Calculated properties

PET-OMat-S (machine-learned potential) run on Nb2ZrHfN4 (P2/m), (001)-plane biaxial strain: -0.8% finished: volume = 11 Å³/atom
r2SCAN+rVV10 run on CdSnSeTe (Pm) finished: volume = 28 Å³/atom
PBEsol run on TlCo3N (Pm-3m), spin-paired calculation finished: volume = 11 Å³/atom
MEAM (force field) run on Ni2Fe2Mn (I4mm) finished: volume = 12 Å³/atom